Simulation summary

* Mg2Sc2Au3Zn (P-4m2), In substituting for Mg, 1 in 8: r²SCAN electronic density of states near the Fermi level (within about 0.4 eV) 0.449 states/eV per atom
* RuNi3Al4 (P4/mmm), (110) facet, film thickness 6.2 Å: PBEsol E_vac − EF 4.8 eV
* scheelite calcium tungstate, (101) facet, film thickness 4.7 Å: r²SCAN surface formation energy 0.6 J/m2
* Mg3Zr2 (R-3m), Ti substituting for Zr, 1 in 14: HSE06 substitution energy 0.2 eV
* MnRhNiAl (F-43m), (110) surface, 6.2 Å film: r²SCAN E_vac − EF 4.6 eV
* Mg5Rh6P (C2/m), Fe(Rh) center (13-fold site), 1-in-12 replacement: r²SCAN substitution energy 1.0 eV
* Hf3S4Se2, atomically thin sheet: HISS calculated maximum bandgap in the neighbourhood of the Fermi energy 2.246 eV, calculated HOMO-LUMO energy gap ΔEHL 2.246 eV
* FeSi-type RuSi (P213), Fe substituting for Si, 1 in 16: PBEsol (remark: doubtful: the moment doesn't fit the electron count, so bands are partly filled on this k-mesh) calculated HOMO-LUMO energy gap ΔEHL 0.000 eV
* HfSnPtSe6 (R3), sheet, 2 layers: HISS CBM depth below vacuum 4.7 eV
* SrZn2Sn2 (P21/m), (100) facet, film thickness 14.0 Å: r²SCAN average nearest-neighbor distance ⟨dNN⟩ 2.839 Å, separation of the film's two opposite outermost atomic planes 11.90 Å, minimum distance between any two atoms 2.615 Å
* In6GaAs6Sb (Cm), Si substituting for As (site 2 of 6), 1 in 18: r²SCAN (remark: doubtful) substitution energy 1.6 eV
* Cs2Li2TiO4 (P-1), N substituting for O (site 2 of 4), 1 in 16: r²SCAN substitution energy 5.4 eV
* Cu3AsS4 (I-42m), Na(As) center, 1-in-4 replacement: HSE06 (remark: doubtful: it includes the strain energy of another functional's geometry) substitution energy 2.2 eV
* lithium peroxide (LiO) (Pnma), (001) facet, film thickness 12.3 Å: HSE06 surface formation energy 0.9 J/m2
* TiIr2RhAl4 (R-3m), (11-20) facet, film thickness 8.5 Å: PBEsol (remark: not the ground state) surface formation energy 1.7 J/m2
* Co3Cu2Al2 (R3m), (11-20) facet, film thickness 3.9 Å: PBEsol surface formation energy 1.8 J/m2
* cesium hexabromouranate(IV) (Cs2UBr6) (Fm-3m), (111) facet, film thickness 6.4 Å: PBEsol surface formation energy 0.1 J/m2
* Ta4NbC4 (I4/m), (001) facet, film thickness 6.7 Å: r2SCAN+SOC surface formation energy 1.9 J/m2
* Hf3IrAu2Al3 (P-62m), (10-10) facet, film thickness 5.8 Å: r2SCAN+SOC E_vac − EF 3.6 eV
* Fe3CoNi12 (Amm2): r²SCAN heat of formation -0.1 eV/atom
* ErSCl (Pmmn), sheet, 1 layer: r2SCAN+D3(BJ) maximum spin magnetic moment on a single atom 2.882 Bohr magnetons
* Cu3Sn2Bi (P63/mmc), (10-10) surface, 3.6 Å film: r2SCAN+SOC (remark: doubtful: the k-mesh, or the interpolation on it, may be too coarse) E_vac − EF 4.4 eV
* MnCu2Al Heusler alloy (Fm-3m), (110) facet, film thickness 6.2 Å: r²SCAN surface formation energy 1.6 J/m2
* Y5IrZn4 (P4/mmm), (110) facet, film thickness 7.4 Å: HSE06 electronic density of states near the Fermi level (within about 0.2 eV) 0.650 states/eV per atom